Simulation summary

Calculations on a (001)-oriented lead fluoride sulfate surface (C2/c, No. 15) (outermost layer Pb, subsurface O, from the bulk band edges) with DFT-r2SCAN yield a conduction band minimum below the vacuum level of 1.60 eV.
With r²SCAN+rVV10, we obtain for a (001)-oriented Au2 Ba1 Se4 Si1 surface (I222, No. 23) (outermost layer Au, subsurface 2 Se, from the bulk band edges) a conduction band minimum below the vacuum level of 3.99 eV.
With r²SCAN+rVV10, we obtain for a (001)-oriented Ag1 As1 Rb2 S4 surface (P-1, No. 2) (outermost layer Ag, subsurface 2 S, from the bulk band edges) a conduction band minimum below the vacuum level of 2.79 eV.
With DFT-HSE06, we obtain for the (100) surface of ScCrO3 (Pnma) (ending in 2 O over ScO, from the bulk band edges) a conduction band minimum below the vacuum level of 2.12 eV.
With DFT-HSE06, we obtain for a (01-11)-oriented Ca1 Cu2 F9 surface (P321, No. 150) (outermost layer half a plane of F, subsurface F and F, from the bulk band edges) (remark: The work function lies outside the usual range, so it may be wrong; The electron affinity lies outside the usual range, so it may be wrong) a conduction band minimum below the vacuum level of 8.89 eV.
Calculations on the (110) surface of Mg2V3O8 (C2/m) (ending in O over O and MgV, from the bulk band edges) with r²SCAN+U yield a conduction band minimum below the vacuum level of 4.98 eV.
With DFT-HSE06, we obtain for a (10-10)-oriented rhodium(III) fluoride surface (R-3c, No. 167) (outermost layer RhF3, subsurface RhF3, from the bulk band edges) a conduction band minimum below the vacuum level of 4.58 eV.
With r²SCAN+U, we obtain for a (101)-oriented Al1 Mn1 O5 Y1 surface (Pbam, No. 55) (outermost layer half a plane of O, subsurface half a plane of Al, half a plane of Al, YO4, half a plane of O and 2 Mn, from the bulk band edges) a conduction band minimum below the vacuum level of 4.21 eV.